Simulation summary

We ran rev-vdW-DF2//r²SCAN+rVV10 on the reaction HF(g) → HF(surface, split or whole) on OH-terminated amorphous InGaZnO4 (restructured, HF uptake of 0.9 molecules nm⁻²) (1.16 nm² slab cell) (remark: not checked against measurements; one patch of a glass that a learned potential made) and found that its mean reaction energy (from zero up to this coverage) is -1.29 eV.
When the gas-phase DI channel e⁻ + SiH2FI → 2e⁻ + SiH2I⁺ + F is calculated with PBE0-D3(BJ)//ωB97X-D3(BJ) (remark: not checked against measurements), the thermochemical threshold energy at 0 K is 13.88 eV.
We ran r²SCAN + T-matrix and Boltzmann transport on a substitutional As impurity at the In site (AsIn) in bixbyite In2O3 (In(S6) site, q = +2, without phonon-carrier scattering) (remark: this method missed its lab check on dopants that give free carriers; the defect's scattering is probably a little low) and found that its threshold defect concentration (lowering the lattice thermal conductivity at 300 K by 10%) is 1.3e+20 cm⁻³.
We ran RPBE on r²SCAN+rVV10 geometries on one Re atom on free-standing pristine monolayer 1T-TiS2 (remark: not checked against measurements) and found that its barrier to pass through the sheet from its deepest site is 1.66 eV.
When the reaction Si3H8* → SiH3SiH2SiH2* + H* on Si-terminated CoSi2(111) is calculated with RPBE//rev-vdW-DF2 (remark: not checked against measurements; an adsorbed state has a lower form, perhaps behind a barrier; a pose with a barely broken bond is lower), the reaction energy (each species adsorbed separately) is -0.84 eV.
When gaseous AlF3(CO)⁻ (doublet, anion of: carbonyltrifluoroaluminium) is calculated with ωB97X-D3(BJ), the zero-point energy is 0.377 eV, the lowest harmonic wavenumber is 74 cm-1 and the highest harmonic wavenumber is 1900 cm-1.
We ran r2SCAN meta-GGA on F-43m SiGe containing 8.7×10²⁰ cm⁻³ of N_Si defects (3.7% of Si sites) (ordered alloy, periodically repeated neutral dopants, lattice constants fixed at the undoped r2SCAN values, no SOC) (remark: not checked against measurements) and found that its energy of the conduction valley at L relative to the band edge (undoped host) is 0.421 eV and its change on doping in the energy of the conduction valley at L relative to the band edge is 0.118 eV.
We ran rev-vdW-DF2 on the Si3H8* → SiH3SiH2SiH2* + H* step on ruthenium/silicon-terminated CsCl-type RuSi(110) (remark: not checked against measurements; an adsorbate has partly split) and found that its reaction energy (each species adsorbed separately) is 0.16 eV.
We ran rev-vdW-DF2 on B-for-Se substitution in a freestanding 1T-phase PtSe2 monolayer (remark: depends on the cell's size; a lower bound, as the guest's own compounds aren't counted; not checked against measurements) and found that its formation energy when neutral (Pt-rich, with B from α-B) is 1.70 eV and its formation energy when neutral (Se-rich, with B from α-B) is 2.14 eV.
When a substitutional Ag atom (AgSi) in c-Si (+1 charge state, 1 × 10²⁰ defects per cm³, excluding phonon scattering by free carriers) is calculated with r²SCAN + T-matrix and Boltzmann transport (remark: this method missed its lab check on dopants that give free carriers; may not be converged in the phonon mesh; rough, as its electronic state depends on the k-points; sensitive to a small gap between the defect's levels), the lattice thermal conductivity at 200 K is 51.3 W/(m K), the lattice thermal conductivity at 400 K is 34.4 W/(m K) and the lattice thermal conductivity at 600 K is 26.8 W/(m K).
When polar orthorhombic (Pca21) ZrO2 with La on 6.25% of the cation sites and compensating vacancies on 1.56% of the O sites, with the dopants filling adjacent cation planes in turn, normal to the polar phase's b axis (stress-free, Zr30La2O63 cell, uniform polarization reversal with oxygen crossing the cation planes, through Pbcm) is calculated with HSE06 on r²SCAN+rVV10 geometries (remark: not checked against measurements), the switching barrier is 162.6 meV per formula unit.
We ran r²SCAN+rVV10 on a Pca2_1 Hf0.5Zr0.5O2 (011) slab in vacuum (8 cation layers) (polar axis c, Hf and Zr in alternate planes, with 1 × (O replaced by N on the positive face and O replaced by F on the negative face) per 37 Å² cell) (remark: not checked against measurements) and found that its spacing between cation layers 1 and 2 (counted from the polarization's positive face) is 1.284 Å, its spacing between cation layers 2 and 3 (counted from the polarization's positive face) is 2.006 Å, its spacing between cation layers 3 and 4 (counted from the polarization's positive face) is 1.716 Å, its spacing between cation layers 4 and 5 (counted from the polarization's positive face) is 1.842 Å, its spacing between cation layers 5 and 6 (counted from the polarization's positive face) is 1.738 Å and its spacing between cation layers 6 and 7 (counted from the polarization's positive face) is 1.875 Å.
When a vacancy–P defect pair (VC–PSi) in 4H-SiC (4H polytype, charge -1, on the C site with 4 Si at 1.89 Å and the Si site with 4 C at 1.89 to 1.90 Å, atom: C with 1 P at 1.88 Å and 3 Si at 1.89 to 1.91 Å, 1.9 Å from the defect) is calculated with r2SCAN meta-GGA (remark: the vacancy's electrons may be shared out unevenly), the Bader charge of C (ground state) is -2.42 e and the change in the Bader charge of C (from the perfect crystal) is 0.31 e.
We ran PBE0-D3(BJ) on the gas-phase reaction TiEt(OMe)3 → TiH(OMe)3 + C2H4 and found that its magnitude of the transition state's imaginary frequency is 274 cm-1, its C-H distance in the transition state (breaking bond) is 1.806 Å, its Ti-C distance in the transition state (breaking bond) is 2.447 Å and its Ti-H distance in the transition state (forming bond) is 1.731 Å.
When the gas-phase reaction MoH6 + H2O → MoH5(OH) + H2 is calculated with CCSD(T)//PBE0-D3(BJ) (remark: not checked against measurements), the reaction enthalpy at 298 K is -151.9 kJ/mol.
When decomposition of adsorbed W(CH3)6 to adsorbed W(CH3)5 and adsorbed CH3 on the W(110) surface is calculated with optB88-vdW//rev-vdW-DF2 (remark: this method puts whole depositions too far uphill), the reaction energy (each species adsorbed separately) is -3.77 eV.
When an O atom (bonded to 1 H at 0.98 Å, 2 Al at 1.86 to 1.97 Å and 1 Zr at 2.69 Å; bonded to the added H; 1.2 Å into the amorphous Al2O3 from the interface) at interstitial H (charge +1; 1.5 Å into the amorphous Al2O3 from the interface) in a stack of orthorhombic Hf0.5Zr0.5O2(100) on amorphous Al2O3 is calculated with r²SCAN ΔSCF on HSE06 geometries (remark: atoms' shifts narrowly missed their lab check; one small model of the interface; the alloy is an ordered stand-in; includes this model's interface dipole), the core-level O 1s binding-energy shift (relative to the mean line inside the orthorhombic Hf0.5Zr0.5O2 without the defect) is 2.77 eV.
We ran rev-vdW-DF2//r²SCAN+rVV10 on the etch step (*N)2(*NH)SnF + HF(g) + H2O(g) → (*N)2SnF2···*NH2 + H2O(g) (HF adding across the Sn-N back bond (to *NH), with H2O as the proton's relay; Sn in place of the reacting Si atom) on (0001) surface of β-Si3N4 terminated by NH2 (6.0 nm⁻²) and NH (6.0 nm⁻²) (A_cell = 1.50 nm²) (remark: not checked against measurements) and found that its co-adsorption energy of both molecules before reaction (negative if bound) is -1.28 eV, its reaction energy (from the separated reactants to the separated products) is -1.11 eV, its reaction energy (from the separated reactants to the adsorbed products, before desorption) is -1.54 eV and its desorption energy of the gaseous product is 0.43 eV.
When polar orthorhombic ZrO2 (space group Pca2_1) with 12.5% of the cations replaced by Gd and 12.5% by Ta (no applied stress, random alloy modelled by one Zr24Gd4Ta4O64 SQS, single-domain, axis convention: 1 the longest axis, 3 parallel to P on the fluorite-referenced branch) is calculated with DFT (PBEsol) (remark: not checked against measurements), the elastic constant C11 is 323 GPa, the elastic constant C22 is 357 GPa, the elastic constant C33 is 335 GPa, the elastic constant C23 is 120 GPa, the elastic constant C13 is 100 GPa and the elastic constant C12 is 132 GPa.
When the reaction O-AlMe(OiPr)* → O-AlMe(OH)* + MeCH=CH2 (alkene elimination; following O-H* + AlMe2(OiPr) → O-AlMe(OiPr)* + CH4; the grafted Al is bonded to one O and one OH of the surface) on α-cristobalite SiO2(101) terminated by 4.9 non-geminal single silanol groups per nm² (in-plane supercell area 1.63 nm²) is calculated with HSE06-D3(BJ)//r²SCAN+rVV10 (remark: not checked against measurements), the activation barrier is 2.18 eV and the reverse barrier (from the adsorbed products) is 1.22 eV.
We ran r2SCAN meta-GGA on Cl on the Al site at the coincidence interface between NiAl(110) and Si-terminated 3C-SiC(111) (interfacial solute density of one atom per 1.16 nm², 10:14 surface cells in coincidence at 10.9°, SiC side strained by 1.4% and -0.6%) (remark: not checked against measurements; an idealized interface, with no sites tried inside the SiC) and found that its free-surface segregation energy from a substitutional site in bulk NiAl (negative if bound) (solute on the NiAl fracture surface) is -4.12 eV.
When α-PbO2-structured TiO2 with 1 Sr replacing Ti and 1 vacant O site for every 16 formula units (relaxed to zero stress, lowest-energy configuration sampled, SG P1) is calculated with r²SCAN+rVV10 (remark: not checked against measurements; the α-PbO2-type cell is partly reconstructed; the α-PbO2-type cell's phonons weren't tested), the shortest lattice constant is 4.559 Å, the middle lattice constant is 4.941 Å, the longest lattice constant is 5.500 Å, the volume per formula unit is 30.98 Å³ and the largest displacement from an ideal site is 0.67 Å.
We ran B3LYP-D4/C-PCM on the aqueous Ge(OH)3-H + F⁻ reaction (Ge–H scission) (3 additional explicit H₂O, etchant at 1 mol L⁻¹, associative reaction path) (remark: this method missed its lab check; ωB97M-V's barriers for Ge and SiGe are far above those from measured etch rates) and found that its Gibbs energy rise at 25 °C (between the two points that set ωB97M-V's barrier) is 153.4 kJ/mol.
We ran HSE06 ΔSCF on a Si atom (bonded to 4 Si at 2.35 to 2.36 Å; 8.6 Å into the Si from the interface) in a stack of Al2O3/Si(001) (remark: atoms' shifts narrowly missed their lab check; one small model of the interface; the frozen core made Si's shifts 12% too large in test molecules) and found that its core-level Si 2p binding-energy shift (relative to the mean line inside the Si) is 0.01 eV.